Calculated properties

crystal & system & theory & remark & result \\
\hline
Ce-doped polar orthorhombic Hf0.5Zr0.5O2 (Pca2₁) with Ce on 9.38% of cation sites & zero external stress, one Zr15Hf14Ce3O64 SQS supercell, one domain, index 1 for the long axis and 3 for the polar axis, pointing along P relative to fluorite & DFT-LDA & not checked against measurements & elastic constant C44 85 GPa; elastic constant C55 88 GPa; elastic constant C66 124 GPa \\
gas-phase dissociation OsCp⁻ → Os + Cp⁻ & - & ωB97M-V//ωB97X-D3(BJ) & not checked against measurements; a ground state's spin is unsure & dissociation energy at 0 K 2.00 eV \\
gas-phase dissociative ionization e⁻ + AuMe(PMe3) → AuMe⁺ + PMe3 + 2 e⁻ & - & PBE0-D3(BJ)//ωB97X-D3(BJ) & not checked against measurements & thermochemical threshold energy at 0 K 11.39 eV \\
freestanding (110)-oriented tetragonal Hf0.5Zr0.5O2 (P42/nmc) thin film with a thickness of 6 cation layers & orientation referred to a 3.6 Å × 3.6 Å × 5.2 Å cell, cation planes alternately Hf and Zr, 2 surface O replaced 1:1 with NH per 26 Å² on each face & r2SCAN+rVV10 & not checked against measurements; it may have no barrier to the lower form; only metastable & surface stress along the cell's 5.06 Å edge (positive if tensile) -0.91 N/m; surface stress perpendicular to the cell's 5.06 Å edge (positive if tensile) 0.84 N/m; magnitude of the shear surface stress along the cell's 5.06 Å edge 0.02 N/m \\
CH3 adsorbed on Ru(0001), with a quarter layer of O in hcp hollows (2×2) & coverage 0.99 per nm², intact & vdW-DF2 & not checked against measurements & adsorption energy (negative if bound) -1.31 eV \\
a free-standing (011) film of 8 cation layers cut from monoclinic (P21/c) ZrO2 & at -3% biaxial strain, bare & r2SCAN+rVV10 & the same calculation in HSE06 missed its lab check; the k-mesh can miss a band edge & ionisation energy (from the bulk band edge, mean of both faces) 7.50 eV \\
gaseous Zn2(C6H14NO)2(Et)2 (C6H14NO has SMILES CC([O-])CCN(C)C) & from the crystal with space group P-1, 2 formula units per primitive cell & rev-vdW-DF2 & - & dipole moment 0.00 D; lowest harmonic wavenumber 27 cm-1; mean Zn-O bond length 2.010 Å; mean Zn-C bond length 1.978 Å; mean Zn-N bond length 2.244 Å \\
SiO2 (amorphous, ordinary density, from bond switching) & one CO2 molecule, TS geometry at one supercell's bottleneck, ringed by 7 Si and 7 O atoms and centred 2.42 Å from the nearest atom of the empty host, with a closest C–O contact of 2.55 Å & r2SCAN+rVV10 & the glass is a bond-switching model & Bader charge of the molecule -0.04 e; longest bond length in the molecule 1.169 Å; largest displacement of an atom of the glass 0.29 Å; strain energy of the glass 0.31 eV \\
Ta solute at the Σ17 (530)[001] symmetrical tilt GB in bcc Mo & solute on the roomiest Mo site, 0.87 nm² of boundary per solute atom & r2SCAN meta-GGA & this method missed its lab check & segregation energy from a substitutional site in bulk Mo (negative if bound) -0.10 eV \\
CH2CHCHCCCH2(ads) on IrAl(110) with Al/Ir termination & - & rev-vdW-DF2 & - & zero-point energy change on adsorption 0.07 eV; net Bader charge on the adsorbate -0.94 e; work function change on adsorption (one adsorbate per 1.02 nm²) -1.03 eV; highest harmonic wavenumber of the adsorbate 3090 cm-1 \\
InGaZnO4 in the amorphous phase & Zn atom (with a share of the trapped electrons; neighbours O at 1.99, 2.02, 2.04 and 2.19 Å; nearest metal In at 2.73 Å; 2.15 Å from the defect) at an O vacancy (charge 0; the missing O was bonded to 2 In, 1 Ga and 1 Zn; nearest metals In at 2.1 Å, Zn at 2.2 Å, In at 2.3 Å, Ga at 2.4 Å and Zn at 3.3 Å) & HSE06 on r2SCAN geometries & such values missed their lab check; a learned potential made the glass & quadrupole coupling C_Q of ⁶⁷Zn 9.5 MHz; field-gradient asymmetry η 0.18 \\
adsorbed gold cluster of 6 atoms on the clean Ta-terminated θ-TaN(0001) surface & most stable isomer lying flat on the surface & DFT (PBEsol) & - & shortest Au-Au distance within the cluster 2.93 Å; shortest distance to a surface Ta atom 2.69 Å; net Bader charge on the cluster -3.53 e; net Hirshfeld spin moment on the cluster 0.0 μB; adhesion energy against the free cluster frozen in this shape (positive if bound) 16.39 eV \\
the gas-phase dissociative ionization e⁻ + SiHFClI → SiHClI⁺ + F + 2 e⁻ & - & B2GP-PLYP-D3(BJ)//ωB97X-D3(BJ) & not checked against measurements & thermochemical threshold energy at 0 K 13.92 eV \\
Gd_Hf defect at the head-to-tail 90° (011) domain wall in Pca21 HfO2 & b/c-exchange twin generated by (a,c,b), defect carrying charge -1 at (0.5, 0.5, 0) in the high-symmetry nonpolar cell, 1 per 74 Å² of twin wall, each O ion keeps its cation tetrahedron as the wall shifts & r2SCAN on r2SCAN+rVV10 geometries & not checked against measurements & barrier for the same area of wall without the defect 0.064 eV \\
O-vacancy defect in a-In-Ga-Zn-O of metal composition In:Ga:Zn = 5:1:6 (atomic) & sample mean & HSE06 (relaxed in HSE06) + transition-state theory with r2SCAN prefactors & a learned potential made the glass; not checked against measurements & activation energy of the defect's diffusivity (charge +2, 100 to 400 °C) 1.24 eV \\
hydroxylated α-Al2O3 substrate, (0001) face, bridging OH site density 15.3 nm⁻² & reaction O-H* + CoCp2 → O-Co(C5H5)* + CpH (first ligand exchange), surface cell area 1.37 nm² & HSE06-D3(BJ)//r2SCAN+rVV10 & r2SCAN+rVV10 missed its lab check on barriers; a higher saddle may lie on the way; a lower path may exist; a spin crossing wasn't calculated; its electronic state is in doubt; the path was followed in a higher electronic state & activation barrier (from the adsorbed state) 2.31 eV; transition-state energy (relative to the separated reactants) 1.47 eV; reverse barrier (from the adsorbed products) 0.44 eV \\
c-Si & O–As complex (O_i–As_Si), charge +1, Cs symmetry, local vibrational mode: the 2nd highest of 2, mostly of atoms other than the defect's O & HSE06 at r2SCAN's lattice & - & harmonic wavenumber (64-site cell, one k-point) 645 cm-1 \\
reaction Ti(CH3CH(CH3)O)3* → Ti(CH3CH(CH3)O)2* + CH3CH(CH3)O* on N/Ti-terminated TiN(100) & - & harmonic transition-state theory on RPBE//rev-vdW-DF2 & - & log10 of the forward rate constant in s⁻¹ (200 °C) -8.8; log10 of the forward rate constant in s⁻¹ (300 °C) -5.3; log10 of the forward rate constant in s⁻¹ (400 °C) -2.8; log10 of the backward rate constant in s⁻¹ (300 °C, per site at unit coverages) 2.4 \\
β-Ga2O3(010) slab with a fluorinated surface holding 11.6 F per nm² & ligand transfer F* + GeCl4 → Cl* + GeFCl3, which hands Cl to a top Ga atom (originally bonded to 3 F and 2 O), surface unit cell of 1.37 nm² & r2SCAN+rVV10 & the surface is metastable, as it has a lower form & Cl-Ga distance at the transition state (a bond that the reaction forms) 2.31 Å; Ge-F distance at the transition state (a bond that the reaction forms) 1.92 Å; Ge-Cl distance at the transition state (a bond that the reaction breaks) 2.53 Å; lower bound on the transition state's imaginary frequency 29 cm-1 \\
shorted metal-ferroelectric-metal structure of Pca2_1 Hf0.5Zr0.5O2(001) with Mo(110) as top and bottom electrodes & t = 8 cation layers, ordered alloy, bcc Mo strained to film, monodomain, abrupt interfaces, P = 0 for cubic fluorite, +1/2 F per outermost cation at top interface, P down (away from top) & RPBE on r2SCAN+rVV10 geometries & not checked against measurements & shift of the top interface's electron barrier from the stoichiometric interface's -0.22 eV \\
gas-phase reaction CdEt → Cd + Et & - & ωB97M(2)//PBE0-D3(BJ) & - & bond dissociation enthalpy at 298 K 27.6 kJ/mol \\
β-Si3N4(0001) with 6.0 NH2 and 6.0 NH per nm² & etch step (*N)2(*NH)Si(NH2) + HF(g) → (*N)(*NH)SiF(NH2) + *NH (HF breaking the Si-N back bond (to *N), with a neighbouring group of the surface as the proton's relay), 1.50 nm² cell & transition-state theory on r2SCAN+rVV10 & this method missed its lab check on barriers & log10 of the rate of crossing the barrier in s⁻¹ (from the gas at 1 Torr, per free site, 250 °C) -9.9; log10 of the rate of crossing the barrier in s⁻¹ (from the gas at 1 Torr, per free site, 600 °C) -5.0; log10 of the rate constant of crossing the barrier in s⁻¹ (from the adsorbed state, 25 °C) -21.4; log10 of the rate constant of crossing the barrier in s⁻¹ (from the adsorbed state, 250 °C) -6.9; log10 of the rate constant of crossing the barrier in s⁻¹ (from the adsorbed state, 600 °C) 0.8 \\
P42/nmc Hf0.5Zr0.5O2 containing 1.56% uncompensated V_O per O site & σ = 0, single SQS configuration, Hf16Zr16O63 & r2SCAN+rVV10 & - & effective coordination number of Hf 6.6; mean bond length of Hf 2.141 Å; effective coordination number of Zr 6.5; mean bond length of Zr 2.154 Å; effective coordination number of O 3.3; mean bond length of O 2.147 Å \\
gaseous MoF5(NCO) & - & PBE0-D3(BJ) & - & dipole moment 1.86 D; HOMO energy -10.35 eV; theoretical HOMO-LUMO gap 4.94 eV; zero-point energy 67.8 kJ/mol; standard entropy at 298 K 407 J/(mol K); harmonic wavenumber of the strongest infrared band 2344 cm-1 \\